First-principles data

DFT (r2SCAN) gives a (001)-oriented surface of PuRuB₂ in No. 62 (terminated by Ru over Pu) a γ_surf of 2.39 J m-2. DFT (r2SCAN) predicts that a (101)-oriented surface of NiB in No. 141 (terminated by Ni over B and Ni) has a WF of 4.87 eV. hybrid DFT (HSE06) predicts that a nitrogen-site vacancy in Zn₂AlO₂N in No. 36 has an ε(3+/+) − E_v of 0.96 eV and an E_c − ε(3+/+) of 2.35 eV. DFT (r2SCAN) gives a defect pair of substitutional germanium and an interstitial chlorine atom in diamond cubic Si in No. 227 a binding energy E_b (> 0 is attractive) for Ge_Si[0] + Clᵢ[+] → (Ge_Si–Clᵢ)[+] of -0.02 eV. DFT (r2SCAN) gives a (111)-oriented surface of L12 ZrPt₃ in No. 221 (terminated by ZrPt₃ over ZrPt₃) an outward shift δz of outer Zr atoms with respect to mid-slab of -0.07 Å and an outward shift δz of outer Pt atoms with respect to mid-slab of -0.01 Å. DFT (r2SCAN) gives the (101) surface of Ti4CO in I41md (ending in Ti over Ti2O, Ti and C) a WF of 4.03 eV. DFT (r2SCAN) gives a substitutionally disordered alloy of GdLaSn₂O₇ in No. 227 an average Gd–O bond length of 2.48 Å and an average La–O bond length of 2.54 Å. hybrid DFT (HSE06) predicts that migration of the antimony interstitial in rock-salt MgO (+5 charge state) (remark: 1 of the search's elastic bands or relaxations gave no result, which could hide a lower path; In r2SCAN another form that isn't compact lies up to 0.5 eV below the one that the barrier counts from) has a migration energy (E_m) for three-dimensional transport of 3.86 eV. hybrid DFT (HSE06) gives a (001)-oriented surface of CaHI in No. 129 (terminated by I over Ca, from the bulk band edges) a CBM depth below vacuum of 2.66 eV. DFT (r2SCAN) predicts that Rh at infinite dilution in Fe3C-type Pd₃Si (remark: it replaces Pd) has an E_sol at the solubility limit of 0.13 eV and a solute-induced volume change of -1.4 Å³ per solute atom. r2SCAN with HSE06 band edges predicts that an oxygen-site vacancy in SrSnTeO₆ in No. 149 (remark: further charges may be stable) has an emission bandwidth at room temperature for hole capture by a center of charge 0 of 0.67 eV. r2SCAN+rVV10 predicts that a (001)-oriented surface of Zn₂Sn₂SbP₃ in No. 5 (terminated by half a plane of Sb over Zn) has an outward shift δz of outer Sb atoms with respect to mid-slab of -0.08 Å.